* calcio-olivine (Ca₂SiO₄), +1.2% biaxial strain in the (010) plane: PBEsol calculated smallest direct gap 4.295 eV